hydroxylated α-cristobalite SiO2(101) with 4.9 single silanols per nm², reaction O-WCl4* + AlEt3 → O-WEtCl3* + AlEt2Cl (ligand swap with a co-reactant; following O-H* + WCl5 → O-WCl4* + HCl; the grafted W is bonded to one O and one OH of the surface), 1.63 nm² cell | r²SCAN+rVV10 | zero-point vibrational energy (ZPVE) correction to the barrier height, measured from the adsorbed state: -0.01 eV | ZPE correction to the transition state energy, referenced to the separated reactants: 0.00 eV | change in zero-point energy on adsorption, before reaction: 0.01 eV | zero-point energy correction to the reaction energy from the separated reactants to the separated products: -0.01 eV
monoclinic hafnium oxide in P21/c, aluminum substituting for hafnium paired with barium substituting for hafnium, charge -3, atom: Al with 5 O at 1.78 to 2.01 Å, part of the defect | HSE06 ΔSCF on r²SCAN geometries (remark: such values missed their lab check, which had only other elements) | Al 2p core-level shift with respect to Al_Hf in the -1 charge state: -0.85 eV